First-principles data

ilmenite-type ZnSnO₃ in R3̄ by LDA (remark: doubtful: it includes the strain energy of another functional's geometry) → energy relative to the R32 structure -3.19 meV/atom